Simulation summary

## Ge$_7$S$_2$SeTe$_4$ [No. 160]
r2SCAN results
remark: doubtful: the gap is so narrow that the bands may be inverted
m$_h$* (harmonic average over directions): 0.388 m_0

## C$_8$H$_8$N$_{18}$O$_8$ [No. 2]
LDA results
calculated smallest direct gap: 1.648 eV

## Ag$_4$Au$_2$Mn$_2$Pd$_3$ [No. 12], spins ferromagnetic
r2SCAN+rVV10 results
magnetization M: 0.82 μB/atom

## CrCuZr [No. 129]
PBEsol results
remark: not the ground state; doubtful
volume: 14.9 Å3/atom

## BaGeIrO$_6$ [No. 149], +2% biaxial strain in the (0001) plane, other dimensions held
rSCAN results
DOS near E$_F$ (about ±0.2 eV): 0.174 states/eV per atom
degree of spin polarisation around E$_F$: 79.16 %
largest on-site spin moment: 1.528 Bohr magnetons

## Au$_2$Cu$_3$Pd$_3$ [No. 65], +1% biaxial strain in the (001) plane
MVS results
DOS near E$_F$ (about ±0.2 eV): 0.366 states/eV per atom

## AgCoLa$_2$ [No. 123]
PET-OMat-S (machine-learned potential) results
E − E(P21/m): 53.32 meV per atom

## Br$_6$K$_2$Ta [No. 225]
MACE-MPA-0 (machine-learned potential) results
incompressibility: 9 GPa

## FeMn$_2$Pd$_9$ [No. 164]
HSE06 results
calculated E$_g$: 0.00 eV

## C$_{10}$H$_{12}$N$_2$O$_8$Se$_2$ [No. 2]
HSE06+D3 results
volume: 11.1 Å3/atom

## CoIn$_2$Ni$_5$ [No. 139]
HISS results
remark: doubtful: the cell isn't fully relaxed
incompressibility: 104 GPa

## FeIr$_4$Mg$_3$ [No. 123]
PBEsol results
polycrystalline transverse sound velocity: 2.620 km/s
Debye temperature from elastic wave velocities: 360.1 K